Calculated properties

At the r²SCAN level, Be3Zn3S2Se4 [Cm, monoclinic] shows a lowest optical phonon frequency at Γ (imaginary shown as negative) of 60.40 cm-1, an average high-frequency dielectric constant of 5.723 and a direction-averaged n(0) of 2.392.
According to optPBE-vdW, Ti3Ni2Zn3 [P-62m] has a mean atomic volume of 14.7 Å^3/atom.
At the HSE level, PdNiAgIn2 [P3m1, trigonal] (under 12 GPa pressure) shows an average DOS within approximately ±0.2 eV of the Fermi level of 0.397 states/eV per atom.
According to HSE, Ca4SSe3 [Pmmm, orthorhombic] has a calculated energy gap of 3.04 eV.